| Formula | Symmetry | System | Functional | Remark | Result |
|---|---|---|---|---|---|
| Zr3C2Te | #160 | - | r²SCAN | - | magnetization M 0.00 μB/atom |
| AuW2N3 | P-3m1 | - | a learned potential, on a structure that the potential relaxed and DFT didn't | - | MLIP-relaxed volume (no DFT relaxation) 11.16 Å^3/atom; ΔEf with both energy and relaxation from an ML potential instead of DFT -0.127 eV per atom; MLIP energy above competing phases (MLIP-relaxed structure, no DFT relaxation) 186 meV per atom |
| LiSrAs | #194 | (10-10) surface plane | r2SCAN+rVV10 | - | surface energy 0.89 J/m2 |
| C14 CeOs2 | - | (10-11) surface plane | r²SCAN | - | work function Φ 3.16 eV |
| Fe2Cr3O12 | #148 | - | r2SCAN+U+rVV10 | - | average volume per atom 14.5 Å^3/atom |
| Y3MnSi5 | #189 | neutral Mn vacancy | r²SCAN | - | change in net spin moment caused by a single vacancy -3.56 μ_B |
| MgHfZr2N4 | #139 | - | r²SCAN | - | average volume per atom 11.6 Å^3/atom |
| Si2B2O7 | #14 | H interstitial defect | r²SCAN | - | Eb of one added H atom -3.02 eV; partial atomic volume of a single added H atom 7.7 Å^3; M_tot(host cell + one H atom) − M_tot(host cell) 1 μ_B |
| Sr6Ce2O9 | #12 | - | r²SCAN | - | calculated bandgap 0.00 eV |
| TlZnInF6 | #62 | - | HSE06 | - | calculated bandgap 5.68 eV |
| Ba2ZrSe2S2 | I4/mmm | - | DD-r2SCANH with spin-orbit coupling | - | lowest direct band-to-band transition energy minus band gap in DD-r2SCANH 0.00 eV |
| TaSiAs | #62 | - | r²SCAN | - | incompressibility 165 GPa |
| InAlAs2 | P-4m2 | - | r2SCAN, harmonic | - | r2SCAN-calculated lowest optical vibrational frequency at Γ (minus sign for imaginary modes) 19 cm-1; ω_max(Γ) (r2SCAN, no LO-TO splitting) 373 cm-1; lowest wavenumber of the cell-doubling phonons calculated with r2SCAN (negative if imaginary) 9 cm-1; frequency of the leading phonon instability in r²SCAN (negative, 0 if no mode is unstable) 0 cm-1; phonon cutoff frequency from r2SCAN 379 cm-1; mean vibrational frequency from the r²SCAN functional 190 cm-1 |
| Cs2TeF4 | #123 | (100) surface plane | r2SCAN+rVV10 | may be polar | surface energy 0.55 J/m2 |
| SnAs3 | #166 | - | r²SCAN | - | G-modulus 25 GPa; Young's modulus E 62 GPa |
| Li10Lu10O19 | #44 | - | HSE06 | - | calculated bandgap 1.73 eV |